harmonic transition-state theory on rev-vdW-DF2 run on elementary step Nb(CH₃)₃Cl₂* → Nb(CH₃)₂Cl₂* + CH₃* over the Si termination of NbSi₂(101̄2) in the presence of preadsorbed iodine (5.2 atoms/nm²), slab cell with a surface area of 1.53 nm² (remark: this method missed its lab check on clean surfaces' barriers; the layer rearranges into a higher form than its reference, and a lower one may exist; may be too fast, as any rise to the separated fragments isn't counted) finished: base-10 logarithm of the forward reaction rate constant in s⁻¹ at 200 °C = -16.0, base-10 logarithm of the forward reaction rate constant in s⁻¹ at 300 °C = -11.8, base-10 logarithm of the forward reaction rate constant in s⁻¹ at 400 °C = -8.9, log10 of the reactive sticking coefficient at 300 °C, neglecting site blocking by the layer = -23.2
harmonic transition-state theory on r²SCAN+rVV10//rev-vdW-DF2 run on SiH₃N(CH₃)₂* → N(CH₃)₂* + SiH₃* step on Si-terminated tetragonal-phase WSi₂(112) at a CO pre-coverage of 9.6 nm⁻², slab cell with a surface area of 1.24 nm² (remark: the same calculation in rev-vdW-DF2 missed its lab check on clean surfaces' barriers; the surface itself rearranges; the layer rearranges into a lower form than its reference; an adsorbed state may be short-lived; the layer has a lower arrangement that the search missed; counts from the reactant's rearranged layer; the top may be too high, as its layer is in a higher form than the reactant's; the search may have missed a lower arrangement of the layer; may include a further rebuilding of the surface; the layer is metastable; may be too fast, as any rise to the separated fragments isn't counted) finished: base-10 logarithm of the forward reaction rate constant in s⁻¹ at 200 °C = -3.4, base-10 logarithm of the forward reaction rate constant in s⁻¹ at 300 °C = -0.9, base-10 logarithm of the forward reaction rate constant in s⁻¹ at 400 °C = 0.9
harmonic transition-state theory on RPBE//rev-vdW-DF2 run on elementary step *H₂O + *O → 2 *OH over Rh(100) (remark: the saddle is mainly another motion than the bond's breaking) finished: log10 of the forward rate constant in s⁻¹ at 200 °C, per site at unit coverages = 10.9, log10 of the forward rate constant in s⁻¹ at 300 °C, per site at unit coverages = 10.8, log10 of the forward rate constant in s⁻¹ at 400 °C, per site at unit coverages = 10.7
harmonic transition-state theory on rev-vdW-DF2 run on reaction Ru(CH2CHCHCH2)(PhEt)* → Ru(cyclo[C(CHCH3)CHCHCHCHCH])(CH2CHCHCH2)* + H* on Ru(0001) precovered with 3.8 NH per nm², 1.59 nm² cell, PhEt: ethylbenzene (remark: this method missed its lab check on clean surfaces' barriers; a bond is so stretched that an adsorbate may be little more than its pieces; may be too fast, as any rise to the separated fragments isn't counted) finished: base-10 logarithm of the forward reaction rate constant in s⁻¹ at 200 °C = 9.2, base-10 logarithm of the forward reaction rate constant in s⁻¹ at 300 °C = 9.7, base-10 logarithm of the forward reaction rate constant in s⁻¹ at 400 °C = 10.0
harmonic transition-state theory on rev-vdW-DF2 run on the reaction Ir(EtCp)(chd)* → Ir(EtCp)* + chd* on Ir(111) precovered with 5.6 CO per nm², 1.61 nm² cell, chd: 1,3-cyclohexadiene (remark: this method missed its lab check on clean surfaces' barriers; the barrier may be too high, as the path starts above the reactants' lowest state; DFT didn't follow the whole path; may be too fast, as any rise to the separated fragments isn't counted) finished: base-10 logarithm of the forward reaction rate constant in s⁻¹ at 200 °C = -1.5, base-10 logarithm of the forward reaction rate constant in s⁻¹ at 300 °C = 1.0, base-10 logarithm of the forward reaction rate constant in s⁻¹ at 400 °C = 2.8
harmonic transition-state theory on optB88-vdW//rev-vdW-DF2 run on CH₃OH* → CH₂OH* + H* on Mo(110) precovered with 12.5 CO/nm², slab cell with a surface area of 1.12 nm² (remark: the same calculation in rev-vdW-DF2 missed its lab check on clean surfaces' barriers) finished: base-10 logarithm of the forward reaction rate constant in s⁻¹ at 200 °C = 0.2, base-10 logarithm of the forward reaction rate constant in s⁻¹ at 300 °C = 2.2, base-10 logarithm of the forward reaction rate constant in s⁻¹ at 400 °C = 3.7, base-10 logarithm of the per-site reverse rate constant in s⁻¹ at 300 °C and unit coverages = 7.9, log10 of the reactive sticking coefficient at 300 °C, neglecting site blocking by the layer = -12.1
harmonic transition-state theory on optB88-vdW//rev-vdW-DF2 run on reaction Ti(N(CH3)2)2Cl2* → Ti(CH3NCH2)(N(CH3)2)Cl2* + H* on Al-terminated Al3Ti(110) precovered with 17.1 H per nm², slab cell with a surface area of 1.4 nm² (remark: the same calculation in rev-vdW-DF2 missed its lab check on clean surfaces' barriers; the layer rearranges into a higher form than its reference, and a lower one may exist; the barrier may be far too high, as the path may not begin at the reactant's lowest pose; the search may have missed a lower arrangement of the layer; the barrier may be too low, as DFT didn't follow the whole path; may be too fast, as any rise to the separated fragments isn't counted) finished: base-10 logarithm of the forward reaction rate constant in s⁻¹ at 200 °C = -0.1, base-10 logarithm of the forward reaction rate constant in s⁻¹ at 300 °C = 2.1, base-10 logarithm of the forward reaction rate constant in s⁻¹ at 400 °C = 3.7
harmonic transition-state theory on rev-vdW-DF2 run on the reaction Ti(CH3)2Cp2* → Ti(cyclo[CCHCHCHCH])(CH3)2(Cp)* + H* on Si-terminated C54-TiSi2(111) precovered with 8.8 Cl per nm², 1.82 nm² cell (remark: this method missed its lab check on clean surfaces' barriers; the surface itself rearranges; the layer rearranges into a lower form than its reference; the barrier may be far too high, as the path may not begin at the reactant's lowest pose; counts from the reactant's rearranged layer; the top may be too high, as its layer is in a higher form than the reactant's; may include a further rebuilding of the surface; may be too fast, as any rise to the separated fragments isn't counted) finished: base-10 logarithm of the forward reaction rate constant in s⁻¹ at 200 °C = -14.8, base-10 logarithm of the forward reaction rate constant in s⁻¹ at 300 °C = -9.8, base-10 logarithm of the forward reaction rate constant in s⁻¹ at 400 °C = -6.4
harmonic transition-state theory on r²SCAN+rVV10//rev-vdW-DF2 run on surface step MoO₂Cl₂* + H* → MoO₂Cl* + HCl* on the Si-terminated (112) surface of tetragonal MoSi₂ with 7.3 pre-adsorbed H per nm², slab cell with a surface area of 1.24 nm² (remark: the same calculation in rev-vdW-DF2 missed its lab check on clean surfaces' barriers; the surface itself rearranges; the layer rearranges into a higher form than its reference, and a lower one may exist; an adsorbed state may be short-lived; it may split as it lands; the barrier may be far too high, as the path may not begin at the reactant's lowest pose; may be too fast, as any rise to the separated fragments isn't counted) finished: log10 of the forward rate constant in s⁻¹ at 200 °C, per site at unit coverages = -19.8, log10 of the forward rate constant in s⁻¹ at 300 °C, per site at unit coverages = -13.9, log10 of the forward rate constant in s⁻¹ at 400 °C, per site at unit coverages = -9.8
harmonic transition-state theory on r²SCAN+rVV10//rev-vdW-DF2 run on the reaction Ni(iPr-amd)2* → Ni(iPr-amd)* + iPr-amd* on Al/Ni-terminated NiAl(110) precovered with 8.5 H per nm², 1.64 nm² cell, iPr-amd: N,N'-diisopropylacetamidinate (remark: the same calculation in rev-vdW-DF2 missed its lab check on clean surfaces' barriers; the barrier may be far too high, as the path may not begin at the reactant's lowest pose; the surface itself rearranges; DFT didn't follow the whole path; may be too fast, as any rise to the separated fragments isn't counted) finished: base-10 logarithm of the forward reaction rate constant in s⁻¹ at 200 °C = 7.5, base-10 logarithm of the forward reaction rate constant in s⁻¹ at 300 °C = 8.4, base-10 logarithm of the forward reaction rate constant in s⁻¹ at 400 °C = 9.0
harmonic transition-state theory on r²SCAN+rVV10//rev-vdW-DF2 run on elementary step C₂H₂* → CHC* + H* on the Si-terminated ZrSi₂(021) surface, axes c < a < b (remark: the same calculation in rev-vdW-DF2 missed its lab check on barriers) finished: base-10 logarithm of the forward reaction rate constant in s⁻¹ at 200 °C = 4.0, base-10 logarithm of the forward reaction rate constant in s⁻¹ at 300 °C = 5.6, base-10 logarithm of the forward reaction rate constant in s⁻¹ at 400 °C = 6.7, base-10 logarithm of the per-site reverse rate constant in s⁻¹ at 300 °C and unit coverages = 6.2, log10 of the reactive uptake coefficient per gas-surface collision at T = 300 °C = 0.0
harmonic transition-state theory on rev-vdW-DF2 run on reaction AlH(CH₃O)* → Al(CH₃O)* + H* on Al-terminated D023-ZrAl₃(110) (remark: this method missed its lab check on barriers) finished: base-10 logarithm of the forward reaction rate constant in s⁻¹ at 200 °C = 6.6, base-10 logarithm of the forward reaction rate constant in s⁻¹ at 300 °C = 7.7, base-10 logarithm of the forward reaction rate constant in s⁻¹ at 400 °C = 8.5, base-10 logarithm of the per-site reverse rate constant in s⁻¹ at 300 °C and unit coverages = 11.6
harmonic transition-state theory on RPBE//rev-vdW-DF2 run on dissociation of adsorbed CH₃CH₂C into CH₃CHC* and H* on Si-terminated Mo₅Si₃(110) finished: base-10 logarithm of the forward reaction rate constant in s⁻¹ at 200 °C = 7.5, base-10 logarithm of the forward reaction rate constant in s⁻¹ at 300 °C = 8.4, base-10 logarithm of the forward reaction rate constant in s⁻¹ at 400 °C = 9.0, base-10 logarithm of the per-site reverse rate constant in s⁻¹ at 300 °C and unit coverages = 8.8
harmonic transition-state theory on RPBE//rev-vdW-DF2 run on reaction WH2Cp2* + O* → WH2(Cp)* + cyclo[CH(O)CHCHCHCH]* on W(110) (remark: an adsorbate's ring lies on the surface, and has nearly left its metal; the saddle is only one stage's, and another may be higher; a lower path, on which other bonds change too, may exist; DFT didn't follow the whole path) finished: log10 of the forward rate constant in s⁻¹ at 200 °C, per site at unit coverages = -11.2, log10 of the forward rate constant in s⁻¹ at 300 °C, per site at unit coverages = -7.1, log10 of the forward rate constant in s⁻¹ at 400 °C, per site at unit coverages = -4.2
harmonic transition-state theory on r²SCAN+rVV10//rev-vdW-DF2 run on reaction SiCl4* → SiCl3* + Cl* on Si-terminated PtSi(011) (axes b < a < c) precovered with 5.1 Cl per nm², slab cell with a surface area of 1.58 nm² (remark: the same calculation in rev-vdW-DF2 missed its lab check on clean surfaces' barriers; the barrier may be too high, as the path starts above the reactants' lowest state; the layer rearranges into a higher form than its reference, and a lower one may exist) finished: base-10 logarithm of the forward reaction rate constant in s⁻¹ at 200 °C = -10.2, base-10 logarithm of the forward reaction rate constant in s⁻¹ at 300 °C = -6.3, base-10 logarithm of the forward reaction rate constant in s⁻¹ at 400 °C = -3.6, log10 of the reactive sticking coefficient at 300 °C, neglecting site blocking by the layer = -19.9
harmonic transition-state theory on rev-vdW-DF2 run on reaction Ru(Me-amd)2(CO)2* → Ru(Me-amd)(CO)2* + Me-amd* on Al-terminated RuAl(100) precovered with 2.5 CH3 per nm², 1.61 nm² cell, Me-amd: N,N'-dimethylacetamidinate (remark: this method missed its lab check on clean surfaces' barriers; the barrier may be far too high, as the path may not begin at the reactant's lowest pose; DFT didn't follow the whole path; may be too fast, as any rise to the separated fragments isn't counted) finished: base-10 logarithm of the forward reaction rate constant in s⁻¹ at 200 °C = 5.5, base-10 logarithm of the forward reaction rate constant in s⁻¹ at 300 °C = 7.1, base-10 logarithm of the forward reaction rate constant in s⁻¹ at 400 °C = 8.2
harmonic transition-state theory on r²SCAN+rVV10//rev-vdW-DF2 run on elementary step SiH₃CH₃(ads) → SiH₂CH₃(ads) + H(ads) on CsCl-structured RuSi(110) terminated by both Ru and Si, at PF₃ precoverage of 3.1 nm⁻², slab cell with a surface area of 0.97 nm² (remark: the same calculation in rev-vdW-DF2 missed its lab check on clean surfaces' barriers; it may split as it lands) finished: base-10 logarithm of the forward reaction rate constant in s⁻¹ at 200 °C = 10.8, base-10 logarithm of the forward reaction rate constant in s⁻¹ at 300 °C = 11.2, base-10 logarithm of the forward reaction rate constant in s⁻¹ at 400 °C = 11.5
harmonic transition-state theory on optB88-vdW//rev-vdW-DF2 run on CO₂* → CO* + O*, Al/Cu-terminated η2-CuAl(001), axes b < c < a (remark: the same calculation in rev-vdW-DF2 missed its lab check on barriers) finished: base-10 logarithm of the forward reaction rate constant in s⁻¹ at 200 °C = 5.0, base-10 logarithm of the forward reaction rate constant in s⁻¹ at 300 °C = 6.5, base-10 logarithm of the forward reaction rate constant in s⁻¹ at 400 °C = 7.6, base-10 logarithm of the per-site reverse rate constant in s⁻¹ at 300 °C and unit coverages = 6.0, log10 of the reactive uptake coefficient per gas-surface collision at T = 300 °C = 0.0
harmonic transition-state theory on r²SCAN+rVV10//rev-vdW-DF2 run on reaction Hf(MeCp)* + H* → Hf* + MeCpH* on Si-terminated HfSi(210) (axes b < c < a), MeCpH: 1-methylcyclopentadiene (remark: the same calculation in rev-vdW-DF2 missed its lab check on barriers; only an estimate, as no saddle converged) finished: log10 of the forward rate constant in s⁻¹ at 200 °C, per site at unit coverages = -21.1, log10 of the forward rate constant in s⁻¹ at 300 °C, per site at unit coverages = -15.0, log10 of the forward rate constant in s⁻¹ at 400 °C, per site at unit coverages = -10.8, base-10 logarithm of the per-site reverse rate constant in s⁻¹ at 300 °C and unit coverages = 7.8
harmonic transition-state theory on optB88-vdW//rev-vdW-DF2 run on dissociation of Hf(N(CH₃)₂)2(Cp)* into Hf(N(CH₃)₂)(Cp)* and N(CH₃)₂* on Hf/N-terminated HfN(100) (remark: the same calculation in rev-vdW-DF2 missed its lab check on barriers) finished: base-10 logarithm of the forward reaction rate constant in s⁻¹ at 200 °C = 4.9, base-10 logarithm of the forward reaction rate constant in s⁻¹ at 300 °C = 6.4, base-10 logarithm of the forward reaction rate constant in s⁻¹ at 400 °C = 7.5, base-10 logarithm of the per-site reverse rate constant in s⁻¹ at 300 °C and unit coverages = 4.0
harmonic transition-state theory on RPBE//rev-vdW-DF2 run on dissociation of SiI₂N(C(CH₃)(NCH(CH₃)₂))(CH(CH₃)₂)* into SiIN(C(CH₃)(NCH(CH₃)₂))(CH(CH₃)₂)* and I* on Co/Si-terminated CoSi₂(110) (remark: the saddle has no imaginary mode on a rigid slab) finished: base-10 logarithm of the forward reaction rate constant in s⁻¹ at 200 °C = 8.3, base-10 logarithm of the forward reaction rate constant in s⁻¹ at 300 °C = 9.1, base-10 logarithm of the forward reaction rate constant in s⁻¹ at 400 °C = 9.6, base-10 logarithm of the per-site reverse rate constant in s⁻¹ at 300 °C and unit coverages = 6.1
harmonic transition-state theory on RPBE//rev-vdW-DF2 run on reaction SiCl* → Cl* + Si* on Ni-terminated δ-Ni2Si(100) (axes b < a < c) precovered with 15.3 Si per nm², slab cell with a surface area of 1.05 nm² (remark: the surface itself rearranges; the barrier may be too high, as the path starts above the reactants' lowest state) finished: base-10 logarithm of the forward reaction rate constant in s⁻¹ at 200 °C = 3.4, base-10 logarithm of the forward reaction rate constant in s⁻¹ at 300 °C = 5.1, base-10 logarithm of the forward reaction rate constant in s⁻¹ at 400 °C = 6.3
harmonic transition-state theory on RPBE//rev-vdW-DF2 run on transfer of CH₃C(O)CHC(CH₂)O from adsorbed Ni(CH₃C(O)CHC(CH₂)O) onto the Al-terminated Ni₂Al₃(101̄1) surface leaving Ni as an adatom (remark: the saddle is mainly another motion than the bond's breaking) finished: base-10 logarithm of the forward reaction rate constant in s⁻¹ at 200 °C = 8.0, base-10 logarithm of the forward reaction rate constant in s⁻¹ at 300 °C = 9.1, base-10 logarithm of the forward reaction rate constant in s⁻¹ at 400 °C = 9.9, base-10 logarithm of the per-site reverse rate constant in s⁻¹ at 300 °C and unit coverages = 3.4
harmonic transition-state theory on r²SCAN+rVV10//rev-vdW-DF2 run on reaction Cu(hfac)2* → Cu(CF3C(O)CC(CF3)O)(hfac)* + H* on Al-terminated θ-CuAl2(001) precovered with 2.7 C2H5 per nm², 1.83 nm² cell, hfac: hexafluoroacetylacetonate (remark: the same calculation in rev-vdW-DF2 missed its lab check on clean surfaces' barriers; the surface itself rearranges; it may split as it lands; a lower path, on which other bonds change too, may exist; may be too fast, as any rise to the separated fragments isn't counted; further bonds break past the saddle) finished: base-10 logarithm of the forward reaction rate constant in s⁻¹ at 200 °C = -16.5, base-10 logarithm of the forward reaction rate constant in s⁻¹ at 300 °C = -11.3, base-10 logarithm of the forward reaction rate constant in s⁻¹ at 400 °C = -7.6